Formula, Symmetry, System, Functional, Computed band gap [eV]
(110)-oriented Mg₂ScZn surface, #99, film 17.8 angstroms in thickness, HSEsol, 0.00
(100)-oriented LaCo₂Ga₅ surface, #71, film 7.9 angstroms in thickness, r²SCAN+rVV10, 0.00
Cd5S4Se, I-4, "(100) surface, 18.6 Å film", HSE06 hybrid DFT, 1.62
(100)-oriented HfTa₂Ge₂ surface, #127, film 6.9 angstroms in thickness, HSE06 hybrid DFT, 0.00